Simulation summary

vdW-DF-cx gives Nb3N in No. 62 a density of states within about 0.4 eV of the Fermi level of 0.537 states/eV per atom.
optPBE-vdW predicts that the Li_S defect (site 3 of 3) in TiS3 in No. 11 (1 out of 24) (remark: doubtful) has a net spin moment of the cell of 0.006 μB and a largest spin moment on one atom of 0.002 μB.
DFT-PBEsol predicts that a slab cut parallel to the (101) plane of Ta3B2 (approx. thickness 9 Å, V instead of the outermost Ta) has a mean distance to the nearest neighbour of 2.164 Å, a height between the outermost atoms of 7.609 Å and a distance from a replaced site to the nearest atom of the rest of the film of 2.184 Å.
DFT (LDA) gives VCl3 in No. 162 a magnetic moment of 0.5 μB per atom.
hybrid DFT (HSE06) gives CaPd6Sn6 in No. 12 a density of states within about 0.4 eV of the Fermi level of 0.333 states/eV per atom.
PET-OMat-S (machine-learned potential) predicts that a (100)-oriented TiRhPtZn surface in No. 119 (8.0 Å thick film) has a surface energy of 2.0 J/m².
DFT (r2SCAN) predicts that HfZrGe in P-62m has a computed band gap of 0.0 eV.
hybrid DFT (HSE06) predicts that Nb substituting for Ta in TaMoSi2C4 in P3m1 (1 in 4) has a density of states within about 0.4 eV of the Fermi level of 0.260 states/eV per atom.
vdW-DF2 gives Nb4SbSe8 in F-43m a density of states within about 0.4 eV of the Fermi level of 0.672 states/eV per atom.
PBEsol+D3 gives a (100)-oriented ordered ZnS0.25Te0.75 surface in No. 121 (8.8 Å thick film) (remark: doubtful: it includes the strain energy of another functional's geometry) a surface energy of 0.9 J/m².
r2SCAN+D3(BJ) gives the Se_S defect (site 4 of 5) in Hf2TaS5Te in No. 156 (1 out of 20) a lattice constant a of 3.584 Å, a lattice constant c of 18.28 Å, a mean distance from the doped site to its 3 nearest neighbours of 2.651 Å and a change in volume per atom of 0.608 %.
MACE-MPA-0 (machine-learned potential) gives ordered ScInTe0.75Se1.25 in No. 8 a volume of 28 Å³ per atom.
DFT-PBEsol gives a slab cut parallel to the (110) plane of Sr4ZnIn (slab thickness of about 8 Å) a density of states within about 0.2 eV of the Fermi level of 0.875 states/eV per atom.
TASK predicts that a (11-20)-oriented NaFeH3 surface in No. 194 (10.0 Å thick film) has a magnetic moment of 0.5 μB per atom.
WC predicts that BaSrMg5Ag5 in No. 47 has a computed band gap of 0.0 eV.
rVV10 gives the Cr_Ta defect in 1T-TaS2 in No. 164 (11.1% Cr substitution) a density of states within about 0.4 eV of the Fermi level of 0.451 states/eV per atom, a spin polarisation near the Fermi level of -6.40 %, a net spin moment of the cell of 2.239 μB and a largest spin moment on one atom of 2.319 μB.